DFT results

ordered In0.125Ga0.625Al0.25N (P-42m), neutral Al interstitial (Al_i), 32-atom cell, from the pure elements by HSE06 (remark: doubtful: it includes the strain energy of another functional's geometry) → E_f 6.58 eV
Au5SiSb (P4/mmm), neutral Si interstitial (Si_i), 28-atom cell, from the pure elements by MACE-MPA-0 (machine-learned potential) → E_f 1.15 eV